{"compound": "RhCo6Pt", "space_group": "P4/mmm", "system": "-4.5% biaxial strain in the (100) plane", "method": "MACE-MPA-0 (machine-learned potential)", "volume [Å³ per atom]": 11.6}
{"compound": "V6CrGe", "space_group": "Pm-3, No. 200", "system": "+2.4% strain along the [001] axis, no transverse cell relaxation", "method": "MACE-MPA-0 (machine-learned potential)", "energy relative to the unstrained structure [meV atom⁻¹]": 5.627, "uniaxial stress (+ tensile, − compressive) [GPa]": 5.689}